Calculated properties

ordinary Ge-O bond near the interface of GeO2 with Ge(001), 1.4 Å into the amorphous GeO2 from interface 1, total charge 0, reaction: Ge-O + HF → Ge-F + H-O by HSE (remark: one path at one site in one model; may include a change elsewhere in the stack; r2SCAN's zero-point terms may not suit the hybrids; not checked against measurements) -> energy of the transition state relative to the neutral site alone and HF in the gas 0.51 eV
regular Ga-O bond near the interface of Al2O3-covered GaN(0001), 0.1 Å into the amorphous Al2O3 from interface 1, the Ga face, (0001), of GaN against Al2O3, total charge 0, reaction: among the atoms of Ga-O + HF, a step that breaks Ga-O, Al-F, O-H and Al-F and forms Ga-F, O-H, O-Al and O-Al by HSE (remark: one path at one site in one model; a more direct path may be much lower; not checked against measurements) -> energy of the transition state relative to the neutral site alone and HF in the gas 1.20 eV